isolated W adatom at the B-type step (triangular microfacet) on Ru(0001)
functional: transition-state theory on r2SCAN+rVV10 with PBEsol's prefactor
remark: this method missed its lab check on barriers; the adatom is metastable, as it's lower once it enters or rearranges the surface; the program warned about an electronic state; the slab's magnetism may be an artefact
terrace diffusion hop rate per path at 25 °C: 46 s⁻¹
terrace diffusion hop rate per path at 100 °C: 6600 s⁻¹
terrace diffusion hop rate per path at 250 °C: 1.9e+06 s⁻¹
terrace diffusion hop rate per path at 400 °C: 4.3e+07 s⁻¹